[Boltzmann equation in r²SCAN] Y2Ge2O7 [P21/m]: coherence fraction κC/(κP + κC) at room temperature from r2SCAN BTE calculations = 5.58 %, lattice thermal conductivity anisotropy ratio κ_max/κ_min at room temperature (BTE, r2SCAN) = 1.32, lowest directional κL at room temperature (r2SCAN, phonon BTE) = 5.94 W/m-K, average phonon linewidth-to-frequency ratio at room temperature from the Boltzmann transport equation with r2SCAN = 1.81 %, orientation-averaged phonon thermal conductivity at room temperature from r²SCAN Boltzmann transport calculations = 6.71 W/m-K, average lattice thermal conductivity at room temperature for a grain size of 20 nm (r2SCAN) = 2.49 W/m-K